- CoSn-type iron monostannide: DFT-r2SCAN density 7.89 g/cm³, energy above competing phases 69 meV/atom, cohesive energy 3.89 eV/atom, states at Fermi level 0.45 per eV per atom
- CaIr3B2 (space group P6/mmm), (21-31) surface: DFT-r2SCAN surface energy 2.2 J/m²
- FeB-type manganese monoboride: DFT-r2SCAN largest atomic moment 2.15 μB, magnetisation 1.46 T, size of the spin polarisation at Fermi level 27 %, lead of parallel spins over the best other order 114 meV per magnetic atom [lab value: saturation moment per atom 0.96 μB (extrapolated to 0 K)]
- NaBH4 (space group Pnma): DFT-r2SCAN density 1.18 g/cm³, energy above competing phases -82 meV/atom, cohesive energy 3.15 eV/atom [lab value: NaBH4 (phase not stated): density 1.07 g/cm³ (298 K, cubic crystals)]